hydroxylated (001) surface of monoclinic ZrO2 with 7.5 bridging OH groups per nm², surface Zr atom (bonded to 6 O, and to Cl of the adsorbate; 1.1 Å below the adsorbate-free surface's top heavy atom) beside the adsorbed product of the step O-H* + AlMe2Cl → O-AlMeCl* + CH4, adsorbed at an areal density of 0.93/nm² by HSE06 ΔSCF on r2SCAN+rVV10 geometries (remark: its lab check passed, but had no case like this; the product may have lower forms; less sure for a transition metal in a compound) -> core-level Zr 3d5/2 binding-energy shift (relative to the substrate's own line) -0.01 eV